Computed values

| Compound | Space group | Case | Theory | Remark | Result |
|---|---|---|---|---|---|
| Si(100)-(2×1) surface made up of H–Si–Si–NH2 dimers with all NH2 groups on one side of the row | - | band of the scissor of NH2 bonded to Si (3 modes per cell) at the reacting site before the step N-H* + SiMe3(NMe2) → N-SiMe3* + HNMe2, computational cell 1.2 nm² in area | rev-vdW-DF2 | - | harmonic wavenumber (intensity-weighted mean) 1525 cm-1 |
| zircon (ZrSiO4) | - | complex of F incorporated on the O sublattice and an interstitial H atom, charge -1, C1 symmetry, local vibrational mode: the 3rd highest of 4, a bend or wag of H across its bond to Si, in a phonon gap | HSE06 at r²SCAN's lattice | its lab check passed, but had no case like this | harmonic wavenumber 824 cm-1 |
| α-quartz SiO2 | - | complex of C incorporated on the Si sublattice and Sn incorporated on the Si sublattice, charge 0, C1 symmetry, local vibrational mode: the highest of 5, in a phonon gap | r²SCAN | its lab check passed, but had no case like this; the structure may be metastable in r2SCAN | harmonic wavenumber 1015 cm-1; harmonic wavenumber (¹³C in place of ¹²C at the defect's C) 1008 cm-1; harmonic wavenumber (¹⁸O in place of ¹⁶O at a nearby O) 1011 cm-1 |
| β-Si3N4 | - | complex of P incorporated on the Si sublattice and P incorporated on the Si sublattice, charge 0, Cs symmetry, local vibrational mode: the 2nd highest of 4, mostly of atoms other than the defect's P, in a phonon gap | HSE06 at r²SCAN's lattice | its lab check passed, but had no case like this | harmonic wavenumber 843 cm-1 |
| 4H-SiC(0001), with one OH on each top Si atom | - | band of the torsion of CH3 bonded to Si (2 modes per cell) at the reacting site after the step O-H* + SiMe3(NMe2) → O-SiMe3* + HNMe2, 1.0 nm² cell | GGA-PBEsol | an idealized termination; the product may have lower forms; less sure, as it couples to atoms that were held | harmonic wavenumber (intensity-weighted mean) 273 cm-1 |
| monoclinic HfO2 | - | complex of Si incorporated on the Hf sublattice and Sr incorporated on the Hf sublattice, charge -2, C1 symmetry, local vibrational mode: the highest of 3, mainly a stretch of O-Si | HSE06 at r²SCAN's lattice | its lab check passed, but had no case like this | harmonic wavenumber 987 cm-1 |
| wurtzite GaN | P63mc | Si incorporated on the Ga sublattice, charge +1, C3v symmetry, local vibrational mode: the 2nd highest of 5, mostly of atoms other than the defect's Si | RPBE at r²SCAN's lattice | may lie within the host's longitudinal optical band | harmonic wavenumber 766 cm-1 |
| (2×1)-reconstructed Ge(100) surface with each dimer atom capped by a single H | - | gain peak (mostly the wag of CH2 bonded to C and N) in the infrared difference spectrum (after less before, reacting groups only, field normal to the surface, 20 cm-1 line width) of the step Ge-H* + Hf(NEtMe)4 → Ge-Hf(NEtMe)3* + HNEtMe, computational cell 1.3 nm² in area | r²SCAN+rVV10 | the product may have lower forms | harmonic wavenumber 1376 cm-1 |
| monoclinic ZrO2 | P21/c | vacancy of O next to interstitial H, charge -1, at a 4-fold site of O, C1 symmetry, local vibrational mode: the 2nd highest of 2 | PBEsol at r²SCAN's lattice | the structure may be metastable in r2SCAN | harmonic wavenumber (72-site cell, one k-point) 1058 cm-1 |
| gaseous BHI2⁻ | - | doublet, anion of: diiodoborane | ωB97X-D3(BJ) | - | harmonic wavenumber (mode 1 of 6 in ascending order) 100 cm-1; harmonic wavenumber (mode 2 of 6 in ascending order) 419 cm-1; harmonic wavenumber (mode 3 of 6 in ascending order) 522 cm-1; harmonic wavenumber (mode 4 of 6 in ascending order) 626 cm-1; harmonic wavenumber (mode 5 of 6 in ascending order) 911 cm-1; harmonic wavenumber (mode 6 of 6 in ascending order) 2589 cm-1 |
| gaseous CI2 | - | name: diiodomethylene | ωB97X-D3(BJ) | - | harmonic wavenumber (mode 1 of 3 in ascending order) 132 cm-1; harmonic wavenumber (mode 2 of 3 in ascending order) 514 cm-1; harmonic wavenumber (mode 3 of 3 in ascending order) 669 cm-1 |
| bare AlN(10-10) | - | band of the symmetric C-H stretch of CH3 bonded to N (2 modes per cell) at the reacting site after the step SiMe3(NMe2) → SiMe3* + NMe2*, 0.9 nm² cell | rev-vdW-DF2 | the product may have lower forms | harmonic wavenumber (intensity-weighted mean) 2816 cm-1 |